When oxygen diffusion along the CSL heterointerface of Cu(111) and β-phase Si3N4(0001) (matched at 9:1 surface cells, rotated by 0°, Si3N4 strained by -0.3% and -0.3%) is calculated with PBEsol (remark: the same calculation in r2SCAN missed its lab check; an idealized interface), the activation energy including any defect formation (along [-101]) is 2.78 eV, the activation energy including any defect formation (along [1-21]) is 2.78 eV, the activation energy in the easiest direction minus the bulk's is 2.20 eV and the activation energy in the easiest direction minus the bulk's, plus the segregation energy is -0.47 eV.
We ran PBEsol on Pd diffusion along the Cu(111)/N-terminated TiN(111) coincidence interface (matched at 4:3 surface cells, rotated by 30°, TiN strained by -2.4% and -2.4%) (remark: the same calculation in r2SCAN missed its lab check; an idealized interface) and found that its activation energy including any defect formation (along [-101]) is 1.71 eV, its activation energy including any defect formation (along [1-21]) is 1.71 eV, its activation energy in the easiest direction minus the bulk's is -0.50 eV and its activation energy in the easiest direction minus the bulk's, plus the segregation energy is -0.52 eV.
We ran r²SCAN on Ti diffusion along the Σ7 (0001) twist grain boundary in hcp Ru (remark: this method missed its lab check) and found that its activation energy including any defect formation (along [3-1-20]) is 3.36 eV, its activation energy including any defect formation (along [-15-40]) is 3.36 eV, its activation energy in the easiest direction minus the bulk's is -1.70 eV and its activation energy in the easiest direction minus the bulk's, plus the segregation energy is -2.07 eV.
We ran r²SCAN on diffusion of Mn along the Σ11 (332)[1-10] symmetric tilt GB in fcc Cu (remark: this method missed its lab check) and found that its activation energy including any defect formation (along [1-10]) is 1.19 eV and its activation energy including any defect formation (along [11-3]) is 1.84 eV.